Calculations on Ge incorporated on the Ga sublattice in beta-gallium(II) sulfide in P6_3/mmc, #194 (-2.25% (0001) epitaxial strain, dopant fraction 1/16) with DFT-LDA (remark: doubtful: it includes the strain energy of another functional's geometry) yield a substitution energy of 1.8 eV.